HfS2 (P-3m1) with Re on 2.08% of the Hf sites (3.1×10²⁰ cm⁻³), bulk layered crystal, periodic array of neutral dopants, at the undoped r2SCAN+rVV10 lattice, no spin-orbit coupling by LAK on r2SCAN+rVV10 geometries (remark: not checked against measurements) → average minority-spin Re d-level energy in the conduction band above the valence-band edge 1.76 eV, minority-spin Re d conduction-band level bottom above the VBM 1.59 eV, top of the minority-spin Re d-derived conduction-band states, measured from the valence band maximum 1.83 eV, occupation of the minority-spin Re d state in the CB 0.0 %, fraction of the minority-spin Re d conduction-band state localized on Re 34 %